Computed values

According to r2SCAN+rVV10//rev-vdW-DF2, the reaction CHC* → CH* + C* on Si-terminated Mo3Si(110) (remark: the same calculation in rev-vdW-DF2 missed its lab check) has an activation barrier from the adsorbed reactant of 1.71 eV. At the PBEsol level, the FeB-type TiSi(010) / 4 atomic planes of hcp Ru(0001) / FeB-type TiSi(010) junction (stacking sequence from the bottom, 3:15:3 surface-cell match, coherency strain at most 2.1%, relative azimuthal rotation of close-packed rows between neighbours 8° then 8°) (remark: the same calculation in r2SCAN missed its lab check; an idealized interface; a lower structure may exist) shows a work of adhesion (between the Ru and the upper TiSi) of 4.58 J/m².